DFT results

Within r²SCAN+rVV10, amorphous 56.2Al$_2$O$_3$-43.8ZrO$_2$ (mol%) (remark: a learned potential made the glass) is found to have a vibrational specific heat (harmonic, T = 100 K) of 0.195 kJ/(kg K), a vibrational specific heat (harmonic, T = 150 K) of 0.335 kJ/(kg K), a vibrational specific heat (harmonic, T = 200 K) of 0.455 kJ/(kg K), a vibrational specific heat (harmonic, T = 250 K) of 0.552 kJ/(kg K), a vibrational specific heat (harmonic, T = 300 K) of 0.626 kJ/(kg K) and a vibrational specific heat (harmonic, T = 400 K) of 0.727 kJ/(kg K).

amorphous 43.9In$_2$O$_3$-43.2ZnO-12.9SnO$_2$ (mol%) was studied in r²SCAN+rVV10 (remark: a learned potential made the glass), where its vibrational specific heat (harmonic, T = 100 K) equals 0.179 kJ/(kg K), its vibrational specific heat (harmonic, T = 150 K) equals 0.257 kJ/(kg K), its vibrational specific heat (harmonic, T = 200 K) equals 0.316 kJ/(kg K), its vibrational specific heat (harmonic, T = 250 K) equals 0.359 kJ/(kg K), its vibrational specific heat (harmonic, T = 300 K) equals 0.389 kJ/(kg K) and its vibrational specific heat (harmonic, T = 400 K) equals 0.425 kJ/(kg K).

Within r²SCAN+rVV10, amorphous C$_{54}$H$_{46}$ (1.783 g/cm3) (remark: a learned potential made the glass) is found to have a vibrational specific heat (harmonic, T = 100 K) of 0.252 kJ/(kg K), a vibrational specific heat (harmonic, T = 150 K) of 0.444 kJ/(kg K), a vibrational specific heat (harmonic, T = 200 K) of 0.639 kJ/(kg K), a vibrational specific heat (harmonic, T = 250 K) of 0.838 kJ/(kg K), a vibrational specific heat (harmonic, T = 300 K) of 1.04 kJ/(kg K) and a vibrational specific heat (harmonic, T = 400 K) of 1.42 kJ/(kg K).

Within r²SCAN+rVV10, amorphous 50.3HfO$_2$-38SiO$_2$-6.1Al$_2$O$_3$-5.6Y$_2$O$_3$ (mol%) (remark: a learned potential made the glass) is found to have a vibrational specific heat (harmonic, T = 100 K) of 0.150 kJ/(kg K), a vibrational specific heat (harmonic, T = 150 K) of 0.227 kJ/(kg K), a vibrational specific heat (harmonic, T = 200 K) of 0.290 kJ/(kg K), a vibrational specific heat (harmonic, T = 250 K) of 0.339 kJ/(kg K), a vibrational specific heat (harmonic, T = 300 K) of 0.378 kJ/(kg K) and a vibrational specific heat (harmonic, T = 400 K) of 0.431 kJ/(kg K).

amorphous Sb42Se35Te23 was studied in r²SCAN+rVV10 (remark: a learned potential made the glass), where its vibrational specific heat (harmonic, T = 100 K) equals 0.186 kJ/(kg K), its vibrational specific heat (harmonic, T = 150 K) equals 0.208 kJ/(kg K), its vibrational specific heat (harmonic, T = 200 K) equals 0.217 kJ/(kg K), its vibrational specific heat (harmonic, T = 250 K) equals 0.222 kJ/(kg K), its vibrational specific heat (harmonic, T = 300 K) equals 0.224 kJ/(kg K) and its vibrational specific heat (harmonic, T = 400 K) equals 0.227 kJ/(kg K).

amorphous Si$_{54}$C$_{46}$ (2.253 g/cm3) was studied in r²SCAN+rVV10 (remark: a learned potential made the glass), where its vibrational specific heat (harmonic, T = 100 K) equals 0.202 kJ/(kg K), its vibrational specific heat (harmonic, T = 150 K) equals 0.378 kJ/(kg K), its vibrational specific heat (harmonic, T = 200 K) equals 0.535 kJ/(kg K), its vibrational specific heat (harmonic, T = 250 K) equals 0.665 kJ/(kg K), its vibrational specific heat (harmonic, T = 300 K) equals 0.768 kJ/(kg K) and its vibrational specific heat (harmonic, T = 400 K) equals 0.910 kJ/(kg K).

amorphous Si$_{65}$H$_{35}$ (1.953 g/cm3) was studied in r²SCAN+rVV10 (remark: a learned potential made the glass; the alloy has partly unmixed), where its vibrational specific heat (harmonic, T = 100 K) equals 0.327 kJ/(kg K), its vibrational specific heat (harmonic, T = 150 K) equals 0.507 kJ/(kg K), its vibrational specific heat (harmonic, T = 200 K) equals 0.659 kJ/(kg K), its vibrational specific heat (harmonic, T = 250 K) equals 0.777 kJ/(kg K), its vibrational specific heat (harmonic, T = 300 K) equals 0.865 kJ/(kg K) and its vibrational specific heat (harmonic, T = 400 K) equals 0.981 kJ/(kg K).

Within r²SCAN, amorphous Co68Ga20Zr12 (remark: a learned potential made the glass) is found to have a vibrational specific heat (harmonic, T = 500 K) of 0.374 kJ/(kg K) and a vibrational specific heat (harmonic, T = 600 K) of 0.377 kJ/(kg K).

Within r²SCAN+rVV10, amorphous 90.1ZrO$_2$-9.9Sc$_2$O$_3$ (mol%) (remark: a learned potential made the glass) is found to have a vibrational specific heat (harmonic, T = 100 K) of 0.181 kJ/(kg K), a vibrational specific heat (harmonic, T = 150 K) of 0.292 kJ/(kg K), a vibrational specific heat (harmonic, T = 200 K) of 0.378 kJ/(kg K), a vibrational specific heat (harmonic, T = 250 K) of 0.440 kJ/(kg K), a vibrational specific heat (harmonic, T = 300 K) of 0.485 kJ/(kg K) and a vibrational specific heat (harmonic, T = 400 K) of 0.541 kJ/(kg K).

Within r²SCAN+rVV10, amorphous Si$_5$Te$_{50}$S$_{45}$ (remark: a learned potential made the glass) is found to have a vibrational specific heat (harmonic, T = 100 K) of 0.211 kJ/(kg K), a vibrational specific heat (harmonic, T = 150 K) of 0.248 kJ/(kg K), a vibrational specific heat (harmonic, T = 200 K) of 0.269 kJ/(kg K), a vibrational specific heat (harmonic, T = 250 K) of 0.282 kJ/(kg K), a vibrational specific heat (harmonic, T = 300 K) of 0.290 kJ/(kg K) and a vibrational specific heat (harmonic, T = 400 K) of 0.299 kJ/(kg K).

glassy Si28.7B4.4Al3.7O50.6N12.6 was studied in r²SCAN+rVV10 (remark: a learned potential made the glass), where its vibrational specific heat (harmonic, T = 100 K) equals 0.243 kJ/(kg K), its vibrational specific heat (harmonic, T = 150 K) equals 0.397 kJ/(kg K), its vibrational specific heat (harmonic, T = 200 K) equals 0.531 kJ/(kg K), its vibrational specific heat (harmonic, T = 250 K) equals 0.645 kJ/(kg K), its vibrational specific heat (harmonic, T = 300 K) equals 0.743 kJ/(kg K) and its vibrational specific heat (harmonic, T = 400 K) equals 0.891 kJ/(kg K).

Within r²SCAN+rVV10, amorphous 86.4SnO$_2$·13.6In$_2$O$_3$ (remark: a learned potential made the glass) is found to have a vibrational specific heat (harmonic, T = 100 K) of 0.156 kJ/(kg K), a vibrational specific heat (harmonic, T = 150 K) of 0.232 kJ/(kg K), a vibrational specific heat (harmonic, T = 200 K) of 0.292 kJ/(kg K), a vibrational specific heat (harmonic, T = 250 K) of 0.337 kJ/(kg K), a vibrational specific heat (harmonic, T = 300 K) of 0.369 kJ/(kg K) and a vibrational specific heat (harmonic, T = 400 K) of 0.411 kJ/(kg K).

Fe$_{78}$P$_{13}$Nb$_9$ glass was studied in r²SCAN (remark: a learned potential made the glass; some cells are partly ordered), where its vibrational specific heat (harmonic, T = 100 K) equals 0.236 kJ/(kg K), its vibrational specific heat (harmonic, T = 150 K) equals 0.321 kJ/(kg K), its vibrational specific heat (harmonic, T = 200 K) equals 0.366 kJ/(kg K), its vibrational specific heat (harmonic, T = 250 K) equals 0.391 kJ/(kg K), its vibrational specific heat (harmonic, T = 300 K) equals 0.406 kJ/(kg K) and its vibrational specific heat (harmonic, T = 400 K) equals 0.423 kJ/(kg K).

amorphous As$_{27}$Sb$_{23}$Se$_{50}$ was studied in r²SCAN+rVV10 (remark: a learned potential made the glass), where its vibrational specific heat (harmonic, T = 500 K) equals 0.280 kJ/(kg K) and its vibrational specific heat (harmonic, T = 600 K) equals 0.281 kJ/(kg K).

amorphous Ge$_{36}$Se$_{36}$Te$_{28}$ was studied in r²SCAN+rVV10 (remark: a learned potential made the glass), where its vibrational specific heat (harmonic, T = 500 K) equals 0.272 kJ/(kg K) and its vibrational specific heat (harmonic, T = 600 K) equals 0.273 kJ/(kg K).

Within r²SCAN, Fe$_{51}$B$_{26}$Co$_{23}$ glass (remark: a learned potential made the glass) is found to have a vibrational specific heat (harmonic, T = 500 K) of 0.516 kJ/(kg K) and a vibrational specific heat (harmonic, T = 600 K) of 0.527 kJ/(kg K).

Within r²SCAN+rVV10, amorphous 27.9Sc$_2$O$_3$-27.1Al$_2$O$_3$-45HfO$_2$ (mol%) (remark: a learned potential made the glass) is found to have a vibrational specific heat (harmonic, T = 100 K) of 0.162 kJ/(kg K), a vibrational specific heat (harmonic, T = 150 K) of 0.262 kJ/(kg K), a vibrational specific heat (harmonic, T = 200 K) of 0.345 kJ/(kg K), a vibrational specific heat (harmonic, T = 250 K) of 0.409 kJ/(kg K), a vibrational specific heat (harmonic, T = 300 K) of 0.457 kJ/(kg K) and a vibrational specific heat (harmonic, T = 400 K) of 0.520 kJ/(kg K).

amorphous 75SiO$_2$-25MgO (mol%) was studied in r²SCAN+rVV10 (remark: a learned potential made the glass), where its vibrational specific heat (harmonic, T = 500 K) equals 0.994 kJ/(kg K) and its vibrational specific heat (harmonic, T = 600 K) equals 1.05 kJ/(kg K).

amorphous Si$_{58}$N$_{42}$ (2.717 g/cm3) was studied in r²SCAN+rVV10 (remark: a learned potential made the glass), where its vibrational specific heat (harmonic, T = 500 K) equals 0.922 kJ/(kg K) and its vibrational specific heat (harmonic, T = 600 K) equals 0.975 kJ/(kg K).

Fe$_{62}$B$_{33}$W$_5$ glass was studied in r²SCAN (remark: a learned potential made the glass), where its vibrational specific heat (harmonic, T = 500 K) equals 0.484 kJ/(kg K) and its vibrational specific heat (harmonic, T = 600 K) equals 0.495 kJ/(kg K).

Within r²SCAN, Ni$_{83}$P$_{11}$Zr$_6$ glass (remark: a learned potential made the glass; some cells are partly ordered) is found to have a vibrational specific heat (harmonic, T = 500 K) of 0.417 kJ/(kg K) and a vibrational specific heat (harmonic, T = 600 K) of 0.421 kJ/(kg K).

Within r²SCAN+rVV10, amorphous 69.1SiO$_2$-23.5Al$_2$O$_3$-7.4CaO (mol%) (remark: a learned potential made the glass) is found to have a vibrational specific heat (harmonic, T = 100 K) of 0.264 kJ/(kg K), a vibrational specific heat (harmonic, T = 150 K) of 0.420 kJ/(kg K), a vibrational specific heat (harmonic, T = 200 K) of 0.552 kJ/(kg K), a vibrational specific heat (harmonic, T = 250 K) of 0.662 kJ/(kg K), a vibrational specific heat (harmonic, T = 300 K) of 0.753 kJ/(kg K) and a vibrational specific heat (harmonic, T = 400 K) of 0.887 kJ/(kg K).

Within r²SCAN, Co$_{73}$Ta$_{12}$Si$_9$P$_6$ glass (remark: a learned potential made the glass; some cells are partly ordered) is found to have a vibrational specific heat (harmonic, T = 500 K) of 0.348 kJ/(kg K) and a vibrational specific heat (harmonic, T = 600 K) of 0.351 kJ/(kg K).

Within r²SCAN, Co$_{73}$B$_{16}$Hf$_6$Si$_5$ glass (remark: a learned potential made the glass) is found to have a vibrational specific heat (harmonic, T = 500 K) of 0.415 kJ/(kg K) and a vibrational specific heat (harmonic, T = 600 K) of 0.422 kJ/(kg K).